First-principles data

According to DD-r2SCANH, AlOCl (aluminum chloride oxide) (Pmmn, #59) has an excess of the least direct gap over the band gap by DD-r2SCANH of 0.17 eV.
At the DD-r2SCANH level, K2Na2Mg3H10 (I4/mmm, #139) shows an excess of the least direct gap over the band gap by DD-r2SCANH of 0.54 eV.
According to DD-r2SCANH with spin-orbit coupling, Hf2N2ICl (P21/m, #11) has an excess of the least direct gap over the band gap by DD-r2SCANH of 0.96 eV.
At the DD-r2SCANH with spin-orbit coupling level, Li2(OH)I (Pnma, #62) shows an excess of the least direct gap over the band gap by DD-r2SCANH of 0.00 eV.
According to DD-r2SCANH with spin-orbit coupling, RbOH (rubidium hydroxide) (Pnma, #62) has an excess of the least direct gap over the band gap by DD-r2SCANH of 0.00 eV.
According to DD-r2SCANH with spin-orbit coupling, ThNF (thorium nitride fluoride) (R-3m, #166) has an excess of the least direct gap over the band gap by DD-r2SCANH of 0.00 eV.
According to DD-r2SCANH, LiSi2BO6 (C2, #5) has an excess of the least direct gap over the band gap by DD-r2SCANH of 0.36 eV.
At the DD-r2SCANH with spin-orbit coupling level, BaIn2O4 (P21/m, #11) shows an excess of the least direct gap over the band gap by DD-r2SCANH of 0.03 eV.
At the DD-r2SCANH with spin-orbit coupling level, NbBrCl (F-43m) shows an excess of the least direct gap over the band gap by DD-r2SCANH of 0.07 eV.
At the DD-r2SCANH with spin-orbit coupling level, Cs2PbBr4 (I4/mmm) shows an excess of the least direct gap over the band gap by DD-r2SCANH of 0.00 eV.
At the DD-r2SCANH with spin-orbit coupling level, BaBr2·2H2O (P4/nmm, #129) shows an excess of the least direct gap over the band gap by DD-r2SCANH of 0.00 eV.
According to DD-r2SCANH, LiClO2 (lithium chlorite) (P42/ncm, #138) has an excess of the least direct gap over the band gap by DD-r2SCANH of 0.00 eV.
According to DD-r2SCANH with spin-orbit coupling, CsLi2(OH)3 (P21/m, #11) has an excess of the least direct gap over the band gap by DD-r2SCANH of 0.00 eV.
According to DD-r2SCANH, KVO3·H2O (Pnma, #62) has an excess of the least direct gap over the band gap by DD-r2SCANH of 0.10 eV.
At the DD-r2SCANH with spin-orbit coupling level, LaYAl2O6 (Pmn21) shows an excess of the least direct gap over the band gap by DD-r2SCANH of 0.00 eV.
According to DD-r2SCANH with spin-orbit coupling, CdI (C2/m, #12) has an excess of the least direct gap over the band gap by DD-r2SCANH of 0.06 eV.
According to DD-r2SCANH with spin-orbit coupling, antiperovskite lithium oxide bromide (Pm-3m, #221) has an excess of the least direct gap over the band gap by DD-r2SCANH of 0.00 eV.
According to DD-r2SCANH with spin-orbit coupling, Cs3Bi2Cl9 (cesium nonachlorodibismuthate) (R3m, #160) has an excess of the least direct gap over the band gap by DD-r2SCANH of 0.36 eV.
According to DD-r2SCANH with spin-orbit coupling, Ag2TiO3 (silver metatitanate) (C2/m, #12) has an excess of the least direct gap over the band gap by DD-r2SCANH of 0.05 eV.
At the DD-r2SCANH level, KCl3 (potassium trichloride) (Pnma, #62) shows an excess of the least direct gap over the band gap by DD-r2SCANH of 0.09 eV.
According to DD-r2SCANH, Ti(HPO3)2 (P-3) has an excess of the least direct gap over the band gap by DD-r2SCANH of 0.06 eV.
At the DD-r2SCANH level, H2Si2O3 (hydridosilsesquioxane) (P321, #150) shows an excess of the least direct gap over the band gap by DD-r2SCANH of 0.48 eV.
At the DD-r2SCANH level, K2SiS3 (potassium metathiosilicate) (C2/m, #12) shows an excess of the least direct gap over the band gap by DD-r2SCANH of 0.09 eV.
At the DD-r2SCANH with spin-orbit coupling level, AlOBr (aluminum oxide bromide) (Pmmn, #59) shows an excess of the least direct gap over the band gap by DD-r2SCANH of 0.22 eV.
At the DD-r2SCANH level, BeSiN2 (P41212) shows an excess of the least direct gap over the band gap by DD-r2SCANH of 0.24 eV.
According to DD-r2SCANH with spin-orbit coupling, wulfenite (lead molybdenum oxide) (I41/a, #88) has an excess of the least direct gap over the band gap by DD-r2SCANH of 0.14 eV.
According to DD-r2SCANH with spin-orbit coupling, matlockite-type lead bromide fluoride has an excess of the least direct gap over the band gap by DD-r2SCANH of 0.00 eV.
At the DD-r2SCANH with spin-orbit coupling level, 2H-copper indium oxide shows an excess of the least direct gap over the band gap by DD-r2SCANH of 0.94 eV.
According to DD-r2SCANH with spin-orbit coupling, Ag5Ga5Te6S4 (C222, #21) has an excess of the least direct gap over the band gap by DD-r2SCANH of 0.00 eV.
According to DD-r2SCANH with spin-orbit coupling, Li3AgO2 (Iba2) has an excess of the least direct gap over the band gap by DD-r2SCANH of 0.34 eV.
According to DD-r2SCANH, Mg2ScAlO5 (P63/mmc, #194) has an excess of the least direct gap over the band gap by DD-r2SCANH of 0.00 eV.
According to DD-r2SCANH with spin-orbit coupling, NaAuF6 (R-3, #148) has an excess of the least direct gap over the band gap by DD-r2SCANH of 0.00 eV.